Calculated properties

With r2SCAN on r2SCAN+rVV10 geometries, we obtain for the reaction Si-O + HBr → Si-Br + H-O of one molecule with one Si-O bond in SiO2 in the amorphous state (representative scissile bond of 1.61 Å, attacked Si center 4-fold coordinated by O, departing O 2-fold by Si with a bond angle of 158°) (remark: barely checked against measurements; a learned potential made the glass; probably about 0.2 eV too low, to judge by coupled cluster on molecules) an E(TS) − E(free molecule) − E(empty glass) of 1.92 eV and an activation energy E_a from the lowest-energy pre-reaction state at the bond of 1.93 eV.